Computed values

According to DFT-HSE06, rhombohedral YGaCO [R-3m] has a calculated direct gap Eg,dir of 2.613 eV.
At the rVV10 level, NbTe2Br2 [P-1] (+4.5% biaxial strain in the (001) plane) shows a calculated direct gap Eg,dir of 0.297 eV.
According to r2SCAN+D3(BJ), orthorhombic yttrium lutetium oxide YLuO3 [Pnma] has a calculated direct gap Eg,dir of 5.018 eV.
At the DD-PBE0+SOC level, monoclinic calcium cadmium gallium nitride CaCd2Ga2N4 [Cm] shows a calculated direct gap Eg,dir of 1.010 eV.
According to mBJ, cubic calcium lutetium oxide CaLu2O4 [Fd-3m] has a calculated direct gap Eg,dir of 5.865 eV.
According to DFT-HSE06, trigonal Cd4SSe3 [P3m1] has a calculated direct gap Eg,dir of 1.630 eV.
At the DFT-HSE06 level, orthorhombic SrSn3Te3Se [Amm2] shows a calculated direct gap Eg,dir of 0.532 eV and a reciprocal of the direction-averaged inverse hole effective mass of 0.071 m0.
At the DFT-HSE06 level, LiNbO3-type ZnSnO3 [R3c] (+1.5% uniaxial strain along [0001]) shows a calculated direct gap Eg,dir of 3.054 eV. In the lab, unstrained ZnSnO3 (R3c) shows a band gap of 3.4 eV.
At the evGW0@r2SCAN level, MgAl2O4 [Cmcm] (+0.5% uniaxial strain along [001]) shows a calculated direct gap Eg,dir of 8.598 eV.
According to r2SCAN+SOC, tetragonal In2PBi [I-42d] (remark: doubtful: the gap is so narrow that the bands may be crossed or inverted) has a calculated direct gap Eg,dir of 0.067 eV.
According to DFT-HSE06, orthorhombic AsPO4 [Cmcm] has a calculated direct gap Eg,dir of 5.614 eV and a reciprocal of the direction-averaged inverse hole effective mass of 0.719 m0.
At the DFT-r2SCAN level, Cs3SO4F [P-43m] shows a calculated direct gap Eg,dir of 5.192 eV.
At the WC level, rhombohedral magnesium cadmium sulfide MgCdS2 [R3m] shows a calculated direct gap Eg,dir of 1.927 eV.
According to DFT-HSE06, tetragonal cadmium arsenide CdAs2 [I4122] (-2.4% uniaxial strain along [110], other dimensions held) has a calculated direct gap Eg,dir of 1.487 eV.
At the MGGAC level, MgSc2GeO6 [R3] (on the lattice of MgSc2SnO6) shows a calculated direct gap Eg,dir of 4.904 eV.
According to evGW0@r2SCAN, rhombohedral sodium sulfide NaS [R3m] has a calculated direct gap Eg,dir of 3.600 eV.